Cd3SSe2 (I-4m2) by PET-OMat-S (machine-learned potential) → lowest optical phonon frequency at Γ (imaginary shown as negative) 40.97 cm^-1, average lattice thermal conductivity at 300 K 9.926 W/(m·K), κL (⊥ c, 300 K) 10.56 W/(m·K), κL,c(300 K) 8.654 W/(m·K), average κL at 300 K (isotopically pure) 10.21 W/(m·K)
MnScAsO (P4/nmm) by HISS → near-Fermi-level density of states (DOS, window half-width ≈ 0.2 eV) 0.131 states/eV per atom, degree of spin polarisation around EF 23.99 %, largest local magnetic moment (spin contribution) 4.458 μ_B